DFT-PBEsol run on Ti₂PtPdIn₂ (P6̄m2) finished: min. optical phonon freq. at Γ (imag. as negative) = 45.01 cm⁻¹